DFT results

crystal	space group	functional	net spin moment [Bohr magnetons per atom]
Ca1 Co1 O3	Fdd2	r²SCAN	0.0
Cl6 Na1 Rb2 Sb1	Fm-3m	r²SCAN+rVV10	0.0